Computed values

At the HSE03 level, a (100) slab of Ag2CaGeSi (#107) (slab thickness = 8.5 Å) shows a theoretical energy gap of 0.00 eV.

At the r²SCAN level, H4Mg4PRa4Sb3 (#156) shows a theoretical energy gap of 2.06 eV.

At the HSEsol level, a (001) slab of indium arsenide (#136) (slab thickness = 10.8 Å) shows a theoretical energy gap of 0.81 eV. Experiment gives bulk InAs (phase not stated) a band gap of 0.36 eV (direct, approximate value).

At the LDA+U level, the (11-20) surface of CaZrNi2Sb2 (R3m) (8.7 Å film) shows a theoretical energy gap of 0.24 eV.

According to BEEF-vdW, B4Mn3 (#12) has a theoretical energy gap of 0.00 eV. Experiment gives B4Mn3 (Immm) a band gap of 0 eV (metallic, no gap).

According to HISS, FeLaSi2 (#11) has a theoretical energy gap of 0.00 eV.

At the HSE level, a (010) slab of FeGaGe (#70) (slab thickness = 6.4 Å) shows a theoretical energy gap of 0.00 eV.

At the GGA-PBEsol level, AlTi4 (#74) shows a theoretical energy gap of 0.00 eV.

According to GGA-PBEsol, a (110) slab of LaPd2Zr (#123) (slab thickness = 7.1 Å) has a theoretical energy gap of 0.00 eV.

At the GGA-PBEsol level, AsCaCu (#109) shows a theoretical energy gap of 0.00 eV.

At the PBEsol+DMFT level, Al4Mn5Ta (#123) shows a theoretical energy gap of 0.00 eV.

At the HSE level, a (001) film of Ca2In2Bi3 (about 10 Å thick ({0001} on the underlying hexagonal axes), with Tl for the outermost In) shows a theoretical energy gap of 0.00 eV.

According to HSE, a (11-20) slab of ordered In0.4Al0.6P (#160) (slab thickness = 4.0 Å) has a theoretical energy gap of 2.76 eV.

At the HSEsol level, a (010) slab of ordered AgCl0.5Br0.5 (#42) (slab thickness = 11.8 Å) shows a theoretical energy gap of 3.03 eV.

At the r²SCAN+rVV10 level, a freestanding sheet of AgBSe2 (#2) (1 monolayer) shows a theoretical energy gap of 1.89 eV.

At the HSE level, GaIn3P3As (Pm) shows a theoretical energy gap of 1.03 eV.

According to HISS, a (010) slab of Lu2S2Te (#71) (slab thickness = 5.2 Å) has a theoretical energy gap of 3.68 eV.

At the r²SCAN level, YNiAlGa (Cmc21) shows a theoretical energy gap of 0.00 eV.

At the HSE level, Au2Ag3 (C2/m) shows a theoretical energy gap of 0.00 eV.

At the HSEsol level, Al2MoRu3 (#123) shows a theoretical energy gap of 0.00 eV.

According to HSE, the (001) surface of InAlSe2 (C2/c) (22.1 Å film) has a theoretical energy gap of 1.22 eV.

At the r²SCAN+rVV10 level, a freestanding sheet of SeTeW (#12) (4 ML) shows a theoretical energy gap of 0.00 eV.

According to N12-SX, NbAl3 (Pm-3m) has a theoretical energy gap of 0.00 eV. Experimentally, NbAl3 (phase not stated) has a band gap of 0 eV (metallic, no gap).

According to r²SCAN, a (010) slab of P6Sc5Zr (#12) (slab thickness = 11.1 Å) has a theoretical energy gap of 0.00 eV.

According to mBEEF, a (110) slab of Ni2VZn (#123) (slab thickness = 9.0 Å) has a theoretical energy gap of 0.00 eV.

At the HSEsol level, Zn2Cd2S3Se (Pmm2) shows a theoretical energy gap of 2.22 eV.

According to HSE, a (110) surface slab of BaPdS2 (film thickness ~11 Å) has a theoretical energy gap of 1.54 eV.

At the DFT-LDA level, Bi2In3SbTe9 (#8) shows a theoretical energy gap of 0.00 eV.

According to HSE06+D3, a freestanding sheet of SSiTe (#14) (2 ML) has a theoretical energy gap of 2.94 eV.

At the HSE level, the (100) surface of ScAlGe (Cmcm) (3.9 Å film) shows a theoretical energy gap of 0.00 eV.

At the HSE06@PBE level, a freestanding sheet of ordered In0.5Al0.5S0.75Se0.25 shows a theoretical energy gap of 2.98 eV.

According to rSCAN, YPd6Sb (P4/mmm) has a theoretical energy gap of 0.00 eV.